When the defect pair of interstitial hydrogen and off-center chlorine substituting for ruthenium in Ru (P6_3/mmc, #194) (96-site supercell, 3.47 Å apart, sharing no host neighbours, Cl beside 3 Ru, H beside 6 Ru) is calculated with r²SCAN, the relaxation volume change ΔV_rel on pairing is -0.1 Å³, the maximum displacement d_max of the host atoms is 0.08 angstrom, the QTAIM atomic charge q(Cl) is -0.47 e, the shortest chlorine-ruthenium distance is 2.30 angstrom, the off-center displacement of Cl is 0.55 angstrom and the QTAIM atomic charge q(H) is -0.21 e. We ran r²SCAN on the C_Ni–H_i pair (with C off-center) in orthorhombic NiSi (Pnma) (MnP-structured host, 96-site supercell, separation 2.28 Å, disjoint first-neighbour shells, local environment of C: 4 Si, 1 Ni and of H: 2 Ni, 1 Si) and found that its relaxation volume change ΔV_rel on pairing is -0.3 Å³, its maximum displacement d_max of the host atoms is 0.55 angstrom, its QTAIM atomic charge q(C) is -2.52 e, its shortest carbon-silicon distance is 1.90 angstrom, its off-center displacement of C is 0.92 angstrom and its QTAIM atomic charge q(H) is -0.43 e. When the Cl_Mo + H_i defect complex in cubic Mo (Im-3m) (supercell of 108 sites, d_pair = 2.20 Å, no host neighbors in common, CN(H–Mo) = 3) is calculated with r²SCAN, the relaxation volume change ΔV_rel on pairing is 0.4 Å³, the maximum displacement d_max of the host atoms is 0.09 angstrom, the QTAIM atomic charge q(Cl) is -0.79 e, the shortest chlorine-molybdenum distance is 2.42 angstrom, the off-center displacement of Cl is 0.69 angstrom and the QTAIM atomic charge q(H) is -0.43 e. When the Ta-Ta pair (Ta on Cu's site) in Cu (Fm-3m) (108-site supercell, 3.57 Å apart, on lattice sites 3.57 Å apart, sharing 4 host neighbours) is calculated with r²SCAN, the relaxation volume change ΔV_rel on pairing is 0.2 Å³, the maximum displacement d_max of the host atoms is 0.10 angstrom, the QTAIM atomic charge q(Ta) is 1.19 e, the shortest tantalum-copper distance is 2.59 angstrom and the off-center displacement of Ta is 0.00 angstrom.